Compound	Symmetry	Case	Theory	Remark	Result
4H-SiC	-	v_Si defect, at the h site of Si, total magnetic moment 2 μ_B for q = 0 and 3 μ_B for q = -1, metastable configuration for q = 0	DD-r2SCAN	may be a broken-symmetry spin state; such values missed their lab check	relaxation energy in charge state 0, from the equilibrium geometry of charge state -1 0.24 eV; Huang-Rhys parameter for charge state 0, from the relaxed geometry of charge state -1 3.5; 1D effective phonon energy ħΩ, charge 0, 0/-1 CCD 55 meV; relaxation energy in charge state -1, from the equilibrium geometry of charge state 0 0.24 eV; Huang-Rhys parameter for charge state -1, from the relaxed geometry of charge state 0 3.5; 1D effective phonon energy ħΩ, charge -1, 0/-1 CCD 55 meV
β-Si3N4	-	Zn_Si defect, total magnetization (μB): 1 for q = +1, 2 for q = 0	DD-r2SCAN	the spin is unsure; a lower electronic state was found; such values missed their lab check	relaxation energy in charge state 0, from the equilibrium geometry of charge state +1 4.26 eV
Si-I	-	Re_i defect, total magnetization (μB): 0 for q = +1, 1 for q = 0	DD-r2SCAN	such values missed their lab check	relaxation energy in charge state +1, from the equilibrium geometry of charge state 0 0.02 eV; Huang-Rhys parameter for charge state +1, from the relaxed geometry of charge state 0 0.73; 1D effective phonon energy ħΩ, charge +1, +1/0 CCD 30 meV; relaxation energy in charge state 0, from the equilibrium geometry of charge state +1 0.02 eV; Huang-Rhys parameter for charge state 0, from the relaxed geometry of charge state +1 0.72; 1D effective phonon energy ħΩ, charge 0, +1/0 CCD 30 meV
monoclinic InGaZnO4	P2/m, No. 10	vanadium on the gallium site, cation-ordered structure, total magnetic moment 0 μB for q = +2 and 1 μB for q = +1	DFT (r2SCAN)	from an extrapolated curve; such values missed their lab check	relaxation energy in charge state +1, from the equilibrium geometry of charge state +2 1.01 eV; Huang-Rhys parameter for charge state +1, from the relaxed geometry of charge state +2 26
cubic diamond (C)	-	Ge_C-v_C pair, total magnetization (μB): 2 for q = 0, 1 for q = -1	DFT (r2SCAN)	such values missed their lab check	relaxation energy in charge state 0, from the equilibrium geometry of charge state -1 0.04 eV; Huang-Rhys parameter for charge state 0, from the relaxed geometry of charge state -1 0.36; 1D effective phonon energy ħΩ, charge 0, 0/-1 CCD 107 meV; relaxation energy in charge state -1, from the equilibrium geometry of charge state 0 0.03 eV; Huang-Rhys parameter for charge state -1, from the relaxed geometry of charge state 0 0.32; 1D effective phonon energy ħΩ, charge -1, 0/-1 CCD 99 meV
wurtzite GaN	-	Cu_Ga defect, total magnetization (μB): 1 for q = -1, 0 for q = -2	HISS	such values missed their lab check	relaxation energy in charge state -1, from the equilibrium geometry of charge state -2 0.58 eV; Huang-Rhys parameter for charge state -1, from the relaxed geometry of charge state -2 8.6; 1D effective phonon energy ħΩ, charge -1, -1/-2 CCD 62 meV; relaxation energy in charge state -2, from the equilibrium geometry of charge state -1 0.54 eV; Huang-Rhys parameter for charge state -2, from the relaxed geometry of charge state -1 8.6; 1D effective phonon energy ħΩ, charge -2, -1/-2 CCD 56 meV
zinc-blende SiGe	F-43m, No. 216	C_i defect, atomically ordered alloy, net magnetization 0 μB/cell (q = 0), 1 μB/cell (q = -1)	hybrid DFT (HSE06)	such values missed their lab check	relaxation energy in charge state 0, from the equilibrium geometry of charge state -1 0.16 eV; Huang-Rhys parameter for charge state 0, from the relaxed geometry of charge state -1 10; 1D effective phonon energy ħΩ, charge 0, 0/-1 CCD 15 meV; relaxation energy in charge state -1, from the equilibrium geometry of charge state 0 0.06 eV; Huang-Rhys parameter for charge state -1, from the relaxed geometry of charge state 0 5.2; 1D effective phonon energy ħΩ, charge -1, 0/-1 CCD 12 meV
quartz (SiO2)	P3221, No. 154	S_O-v_O pair, net spin moment: 1 μB for charge -1, 0 μB for charge -2, metastable defect configuration for charge -2	DFT (r2SCAN)	the same atoms are lower as another defect; one charge would lose its carrier to a band; from an extrapolated curve; such values missed their lab check	relaxation energy in charge state -2, from the equilibrium geometry of charge state -1 1.35 eV; Huang-Rhys parameter for charge state -2, from the relaxed geometry of charge state -1 29
diamond-cubic Ge	Fd-3m, No. 227	Ag_Ge defect, total magnetization (μB): 1 for q = 0, 2 for q = -1	DD-r2SCAN	the spin is unsure; such values missed their lab check	relaxation energy in charge state 0, from the equilibrium geometry of charge state -1 0.05 eV; Huang-Rhys parameter for charge state 0, from the relaxed geometry of charge state -1 5.1; 1D effective phonon energy ħΩ, charge 0, 0/-1 CCD 9 meV; relaxation energy in charge state -1, from the equilibrium geometry of charge state 0 0.05 eV; Huang-Rhys parameter for charge state -1, from the relaxed geometry of charge state 0 8.1; 1D effective phonon energy ħΩ, charge -1, 0/-1 CCD 7 meV
monoclinic HfO2	P21/c	interstitial H next to interstitial N, net spin 0 μB at charge +2 and 1 μB at charge +1, in a metastable form at charge +1	hybrid DFT (HSE06)	one charge is never the lowest (negative U); such values missed their lab check	relaxation energy in charge state +2, from the equilibrium geometry of charge state +1 1.13 eV; Huang-Rhys parameter for charge state +2, from the relaxed geometry of charge state +1 30; 1D effective phonon energy ħΩ, charge +2, +2/+1 CCD 32 meV; 1D effective phonon energy ħΩ, charge +1, +2/+1 CCD 31 meV
monoclinic HfZrO4	Pc, No. 7	Co_Hf defect, net spin moment: 2 μB for charge +1, 3 μB for charge 0, metastable defect configuration for charge 0	hybrid DFT (HSE06)	the same atoms are lower as another defect; such values missed their lab check	relaxation energy in charge state +1, from the equilibrium geometry of charge state 0 1.20 eV; Huang-Rhys parameter for charge state +1, from the relaxed geometry of charge state 0 30; 1D effective phonon energy ħΩ, charge +1, +1/0 CCD 34 meV; relaxation energy in charge state 0, from the equilibrium geometry of charge state +1 1.28 eV; Huang-Rhys parameter for charge state 0, from the relaxed geometry of charge state +1 35; 1D effective phonon energy ħΩ, charge 0, +1/0 CCD 31 meV
zinc-blende GaP	-	W_Ga defect, total magnetization (μB): 2 for q = +1, 1 for q = 0	DFT (r2SCAN)	such values missed their lab check	relaxation energy in charge state +1, from the equilibrium geometry of charge state 0 0.08 eV; Huang-Rhys parameter for charge state +1, from the relaxed geometry of charge state 0 3.0; 1D effective phonon energy ħΩ, charge +1, +1/0 CCD 23 meV; relaxation energy in charge state 0, from the equilibrium geometry of charge state +1 0.08 eV; Huang-Rhys parameter for charge state 0, from the relaxed geometry of charge state +1 3.0; 1D effective phonon energy ħΩ, charge 0, +1/0 CCD 23 meV